compound & symmetry & functional & result \\
\hline
KAgMnBr5 & C2/c & r2SCAN+U+rVV10 & density of states at the Fermi level 0.11 per eV per atom \\
Tl3Np2TiS6 & C2/m & r²SCAN & shortest Ti–S bond length 2.55 Å; shortest Np–S bond length 2.77 Å; shortest Tl–S bond length 3.17 Å \\
La2RuRh3 & P63/mmc & r²SCAN & volume 18.7 A^3/atom \\
Sr2NiIrGe2 & Ibam & r2SCAN+rVV10 & unscreened plasma energy of the conduction electrons 2.90 eV; minimum principal-axis bare plasma energy ħω_p,min 2.57 eV; lowest plasmon energy 13.14 eV; Q_LSP (−ε′/ε″) at 633 nm 0.22; αs (opaque sample) 50 %; luminous transmittance of a 10 nm thick film 45 % \\
Nb4BTe5 & C2/m & r²SCAN & unscreened plasma energy of the conduction electrons 2.19 eV; minimum principal-axis bare plasma energy ħω_p,min 0.98 eV; lowest plasmon energy 19.01 eV; αs (opaque sample) 53 %; luminous transmittance of a 10 nm thick film 31 %; width of the hyperbolic region 0.00 eV \\
Ba4PbTeBr2 & P2/m & r2SCAN+rVV10 & average net Bader charge per Ba atom 1.31 e; average net Bader charge per Pb atom -2.02 e; average net Bader charge per Te atom -1.44 e; average net Bader charge per Br atom -0.90 e \\
Pd2CuAg2 & C2/c & r²SCAN & density of states at the Fermi level 0.31 per eV per atom \\
Ca2B2O5 & P21/c & r²SCAN & Pugh ratio (K/G) 2.26; longitudinal acoustic velocity 7.20 km s⁻¹; shear wave velocity 3.80 km s⁻¹; average sound velocity 4.25 km s⁻¹; Debye temperature θD 555 K; minimum lattice thermal conductivity 1.6 W m⁻¹ K⁻¹ \\